Formula & Symmetry & System & Method & Debye temperature from elastic constants [K] & experimental value \\
\hline
V2WSi6 & C222 & - & HSE06 hybrid DFT & 729.7 & - \\
Al₅AuMoTa & Pmm2, No. 25 & - & r2SCAN meta-GGA & 454.6 & - \\
cotunnite-type magnesium hydride & - & - & GGA-PBEsol & 711.0 & - \\
WMnMg₂O₆ & P2₁/c, No. 14 & - & PET-OMat-S (machine-learned potential) & 488.7 & - \\
Ca₄N₂BrI & R3̄m, No. 166 & - & r2SCAN meta-GGA & 376.6 & - \\
RhReHf₂ & P4/mmm, No. 123 & on the lattice of Hf2MnRh & GGA-PBEsol & 339.9 & - \\
Zr4Ta4SiGe3 & Pm & on the lattice of Zr4Mo4SiGe3 & r2SCAN meta-GGA & 410.4 & - \\
NiLi₂Sr & Cmcm, No. 63 & - & HSE06 hybrid DFT & 258.3 & - \\
IrCo & Pm-3m & on the lattice of IrAl & r2SCAN meta-GGA & 343.6 & - \\
Pt₂GeSn & Fdd2, No. 43 & - & r2SCAN meta-GGA & 233.4 & - \\
PtRu₅Nb₄ & C2/m, No. 12 & - & r2SCAN meta-GGA & 393.1 & - \\
niobium diselenide (NbSe₂) & Pa3̄, No. 205 & - & DFT-LDA & 261.6 & NbSe2 (P63/mmc): Debye temperature = 210 K \\